First-principles data

## indium-doped ZrO2 in the polar Pca2_1 phase, In on 6.25% of cation sites with compensating V_O on 1.56% of O sites, zero pressure, one Zr30In2O63 SQS
PBEsol results
remark: not checked against measurements
B_VRH: 205 GPa
Hill average of the shear modulus, μ_H: 96 GPa

## tetragonal Hf0.5Zr0.5O2:Gd,Ta (P42/nmc, 6.25% Gd and 6.25% Ta relative to all cations), zero pressure, one Hf14Zr14Gd2Ta2O64 SQS
r2SCAN+rVV10 results
remark: not checked against measurements
B_VRH: 180 GPa
Hill average of the shear modulus, μ_H: 58 GPa

## tetragonal ZrO2 (P42/nmc) whose cation sites are 6.25% La and 6.25% Y and whose O sites are 3.12% vacant for charge compensation, zero pressure, one Zr28La2Y2O62 SQS
r2SCAN+rVV10 results
remark: not checked against measurements
B_VRH: 195 GPa
Hill average of the shear modulus, μ_H: 69 GPa

## Pca2₁ Hf0.75Zr0.25O2, zero pressure, one Hf24Zr8O64 SQS
LDA results
remark: not checked against measurements
B_VRH: 236 GPa
Hill average of the shear modulus, μ_H: 118 GPa

## bismuth-doped ZrO2 in the polar Pca2_1 phase, Bi on 12.5% of cation sites with compensating V_O on 3.12% of O sites, zero pressure, one Zr28Bi4O62 SQS
HSE06 results
remark: not checked against measurements; uncertain, as one strain is very soft
B_VRH: 159 GPa
Hill average of the shear modulus, μ_H: 78 GPa

## O-deficient orthorhombic Pca2_1 ZrO2 with uncompensated vacancies on 1.56% of the O sites, Zr32O63 supercell, zero stress
PBEsol results
remark: not checked against measurements
B_VRH: 204 GPa
Hill average of the shear modulus, μ_H: 102 GPa

## polar Pca2₁ ZrO2 with cation-site fractions of 3.12% La and 3.12% Nb, zero pressure, one Zr30LaNbO64 SQS
LDA results
remark: not checked against measurements
B_VRH: 217 GPa
Hill average of the shear modulus, μ_H: 106 GPa

## polar orthorhombic (Pca21) Hf0.5Zr0.5O2 with Ca on 3.12% of the cation sites, compensating vacancies on 1.56% of the O sites and uncompensated vacancies on 3.12% of the O sites, stress-free, one quasi-random Zr16Hf15CaO61 cell
r2SCAN+rVV10 results
remark: not checked against measurements
B_VRH: 215 GPa
Hill average of the shear modulus, μ_H: 104 GPa

## polar orthorhombic (space group No. 29) HfO2 with Zr on 50% of cation sites, the dopants arranged to fill adjacent cation planes normal to c in turn, Hf16Zr16O64 supercell, zero stress
PBEsol results
remark: not checked against measurements
B_VRH: 215 GPa
Hill average of the shear modulus, μ_H: 109 GPa

## polar orthorhombic (Pca21) HfO2 with Ni on 3.12% of the cation sites and compensating vacancies on 1.56% of the O sites, stress-free, one quasi-random Hf31NiO63 cell
HSE06 results
remark: not checked against measurements
B_VRH: 211 GPa
Hill average of the shear modulus, μ_H: 111 GPa

## terbium-doped Hf0.5Zr0.5O2 in the polar Pca2_1 phase, Tb on 12.5% of cation sites with compensating V_O on 3.12% of O sites, zero pressure, one Hf14Zr14Tb4O62 SQS
LDA results
remark: not checked against measurements
B_VRH: 222 GPa
Hill average of the shear modulus, μ_H: 90 GPa

## tetragonal (P42/nmc) ZrO2 with Al on 6.25% of the cation sites, Sc on 6.25% of the cation sites and compensating vacancies on 3.12% of the O sites, stress-free, one quasi-random Zr28Al2Sc2O62 cell
r2SCAN+rVV10 results
remark: not checked against measurements; the tetragonal cell is distorted, and is tetragonal only on average
B_VRH: 204 GPa
Hill average of the shear modulus, μ_H: 78 GPa